Calculated properties

α-Al2O3 (R-3c), Mg on Al's site next to a vacancy of Al, in its lowest form at each charge | r2SCAN meta-GGA (remark: the pair may not be bound; the supercell may bias an open shell's anisotropy; not checked against measurements) | strain derivative of the defect formation energy, dE_f/dε, for biaxial tension in the (001) plane, q = -3, EF at the VBM: -440 meV/% | strain derivative of the defect formation energy for uniaxial stress along [100] (tensile strain positive), charge state -3, EF at the VBM, minimum over defect orientations: -172 meV/% | strain coefficient of the formation energy (tension positive) for uniaxial loading along [100] with free lateral relaxation, most positive over orientations, charge -3, Fermi level at EV: -133 meV/%
monoclinic HfO2 (No. 14), Ba–W defect pair (Ba_Hf–W_Hf), energetically preferred configuration in each charge state | r2SCAN meta-GGA (remark: the supercell may bias an open shell's anisotropy; not checked against measurements) | strain derivative of the defect formation energy, dE_f/dε, for biaxial tension in the (001) plane, q = -1, EF at the VBM: -273 meV/% | dE^f/dε under [100] uniaxial tension, charge state -1, EF = EV: -147 meV/%